Calculated properties

Formula; Space group; System; expt.; Functional; Polycrystalline longitudinal sound velocity [km/s]; Transverse elastic wave velocity in the polycrystal [km/s]; Debye temperature (elastic) [K]
ordered Mg₀.₅Zn₀.₅Sc₂O₄; F4̄3m, #216; -; -; SevenNet-0 (machine-learned potential); 7.635; 4.044; 583.5
lonsdaleite (C); P63/mmc; -; C (diamond, Fd-3m): longitudinal speed of sound = 17.5 km/s, transverse speed of sound = 12300 m/s, Debye temperature = 1860 K; GFN1-xTB (tight binding); 18.43; 11.98; 2206
PbAl2SnO6; Fm-3m; -; -; PET-OMat-S (machine-learned potential); 5.897; 3.260; 488.3
MnIrAl2; P4/mmm; -; -; PBEsol; 6.029; 3.391; 479.4
B2 RuTi; Pm3̄m, #221; -; -; PET-OMat-S (machine-learned potential); 6.440; 3.580; 485.4
titanium orthosilicate (TiSiO₄); F4̄3m, #216; -; -; PBEsol; 8.938; 3.695; 454.0
Heusler Ru₂AlTi; -; -; -; PET-OMAD-S (machine-learned potential); 6.267; 3.380; 470.3
VZr₃C₄; Pm3̄m, #221; -; -; SevenNet-0 (machine-learned potential); 8.359; 4.789; 685.3
diamond-cubic germanium; -; -; longitudinal speed of sound = 5400 m/s, transverse speed of sound = 3.18 km/s (298 K, quasi-isotropic), Debye temperature = 378 K (diamond, 0 K); GFN1-xTB (tight binding); 4.782; 2.574; 295.0
cubic perovskite AgMgF3; Pm-3m; on the lattice of NaMgF3; -; SevenNet-l3i5 (machine-learned potential); 5.203; 2.753; 396.3
cubic barium fluoride; Fm3̄m, #225; -; longitudinal speed of sound = 4.342 km/s (fluorite, 298 K, Hill average, pulse superposition), transverse speed of sound = 2.28 km/s (fluorite, polycrystal), Debye temperature = 282 K (cubic); PET-MAD-S 1.6 (machine-learned potential); 4.488; 2.404; 295.6
Ta4AlTe4Se4; F-43m; -; -; MACE-MPA-0 (machine-learned potential); 3.583; 1.893; 213.4